Computed values

With r2SCAN ΔSCF, we obtain for a Ga atom (with a share of the trapped electrons; neighbours O at 1.89, 1.90 and 1.95 Å; nearest metal Zn at 2.42 Å; 1.75 Å from the defect) at an O vacancy (charge 0; the missing O was bonded to 1 In, 1 Ga and 1 Zn; nearest metals Zn at 1.7 Å, Ga at 1.7 Å, In at 2.5 Å, Ga at 2.6 Å and In at 2.9 Å) in amorphous InGaZnO4 (a-InGaZnO4) (remark: not checked against measurements; a learned potential made the glass; includes a lasting rearrangement of the glass) a Ga 2p BE shift vs. mean Ga BE of the defect-free film of -0.90 eV.